We ran HSE06 on Rb2ZrBrCl5 [I4mm] and found that its energy of mixing from Rb2ZrBr6 and Rb2ZrCl6 in the Fm-3m structure is 1.570 meV/atom.